{"compound": "Ca3MgO4", "space_group": "Pmmm", "system": "neutral Mg interstitial, 32-atom cell, from the pure elements", "method": "LAK", "remark": "doubtful: it includes the strain energy of another functional's geometry", "E_form [eV]": 5.73}
{"compound": "Al11LaMn", "space_group": "P-1, #2", "system": "Hg_Al center (next to 10 Al), 1 in 22", "method": "DFT (PBEsol)", "mean density of states in a window of roughly ±0.4 eV centred on EF [states/eV per atom]": 0.471}
{"compound": "Nb2Ni3Si", "space_group": "P63/mmc, #194", "method": "DFT (r2SCAN)", "V/N [Å³/atom]": 12.8}
{"compound": "NiAs-type CoS", "space_group": "P63/mmc", "system": "(10-10) surface, 8.6 Å film", "method": "HISS", "calculated band gap [eV]": 0.00}
{"compound": "ordered Ta7Si0.5Ge0.5", "space_group": "Cmmm, #65", "method": "DFT (r2SCAN)", "mean density of states in a window of roughly ±0.4 eV centred on EF [states/eV per atom]": 0.893, "mixing enthalpy with respect to I4/mmm Ta7Ge and I4/mmm Ta7Si [meV/atom]": 0.248}
{"compound": "IMg2S2Te5Zn6", "space_group": "Cm, #8", "system": "far pair", "method": "DFT (r2SCAN)", "lattice constant a [Å]": 14.68, "unit-cell edge length b [Å]": 17.09, "lattice constant c [Å]": 8.575, "minimum I–I separation [Å]": 7.189}
{"compound": "cubic N4Zr3", "system": "Rh_Zr center, 16.7% Rh", "method": "AK13", "total spin magnetic moment of the cell [μB]": 0.991, "max. atomic spin moment ms [μB]": 0.483}
{"compound": "Ca2Ir4P3Zn", "space_group": "P-4m2, #115", "system": "V_Ir⁰ center (site 2 of 3), 30-atom cell", "method": "DFT (PBEsol)", "mean density of states in a window of roughly ±0.4 eV centred on EF [states/eV per atom]": 0.426}
{"compound": "Ba3ScFe2O9", "space_group": "P-3m1", "system": "neutral Fe vacancy, 30-atom cell, from the pure elements", "method": "rMS-RPBEl", "remark": "doubtful: it includes the strain energy of another functional's geometry", "E_form [eV]": 6.79}
{"compound": "CoGaGe", "space_group": "F-43m", "system": "(110) surface, 11.8 Å film", "method": "DFT (r2SCAN)", "work function φ [eV]": 4.69}
{"compound": "AsO3Sb", "system": "V_Sb⁰ center in a sheet, 30-atom cell", "method": "DFT (PBEsol)", "remark": "doubtful", "valence band maximum below the vacuum level [eV]": 6.44}
{"compound": "Ag3MnO8P2", "space_group": "P-1, #2", "system": "V_P⁰ center, 42-atom cell", "method": "DFT (r2SCAN)", "remark": "doubtful", "total spin magnetic moment of the cell [μB]": 7, "max. atomic spin moment ms [μB]": 3.235}